Compound; Symmetry; Method; Modulus of elasticity in shear [GPa]; Young's modulus of elasticity [GPa]; Poisson's ratio (μ); Density ρ [g/cm3]; Incompressibility K [GPa]; A_U
CaMo3O(PO4)3; P2_1/m; r2SCAN+U; 39.2; 101; 0.29; 4.01; 64.8; 2.9
CaAu(SeO3)2; C2/c; r²SCAN; 18.4; 49.4; 0.34; 5.32; 47.1; 1.6
RbAsSe2; C2/c; r2SCAN+rVV10; 6.1; 16.3; 0.33; 4.01; 15.9; 0.86
Pd2AgSn2; P-3m1; r²SCAN; 31.6; 86.2; 0.37; 9.42; 106; 0.89